crystal	system	method	remark	result
low quartz (SiO2)	nearest-neighbor Ge_Si–Va_O pair, total magnetic moment 0 μB for q = 0 and 1 μB for q = -1	DD-r2SCAN	the same atoms are lower as another defect; such values missed their lab check	vertical photoionization energy for electron emission from charge state -1 3.93 eV; E_em^vert (h⁺ capture, initial q = -1) 6.65 eV
otherwise H-covered Si(111)	reaction F* + H* → HF(g) (recombinative desorption) at two neighbouring top atoms (Ge-F and Ge-H), 1.15 nm² cell	transition-state theory on RPBE//r2SCAN+rVV10	r2SCAN+rVV10 missed its lab check on barriers; a state with two lone dangling bonds may have a lower, spin-polarized form; the products lie above the transition state	log10[k(400 °C)/s⁻¹] 0.9; log10[k(600 °C)/s⁻¹] 3.7; log10[k(800 °C)/s⁻¹] 5.5; log10[k(1000 °C)/s⁻¹] 6.7
V_GaH_2 complex near the Al2O3/GaN(0001) interface	3.4 Å from the Al2O3/Ga-face GaN(0001) interface (interface 1), on the GaN side	DFT-HSE06	one site in one model	integrated spin density in charge state +2 1 μB; largest atomic Hirshfeld spin population, on N, charge state +2 0.60 μB
hexagonal GaN	nearest-neighbor Al_Ga–Cd_Ga pair, charge 0, spin 1/2, about Cs symmetry, nucleus: N with 3 Ga at 1.94 to 1.95 Å and 1 Cd at 2.26 Å, with the most spin	r2SCAN on HSE06 geometries	in a test radical the isotropic part was over 25% off the all-electron value	¹⁴N isotropic hyperfine coupling constant 25.9 MHz; ¹⁴N dipolar HFCC A_dip (A∥ = A_iso + 2A_dip) 19.1 MHz